DFT results

HfAu5Zn4 in #123, (110) face, slab thickness = 8.8 Å
functional: PBEsol
work function Φ: 4.65 eV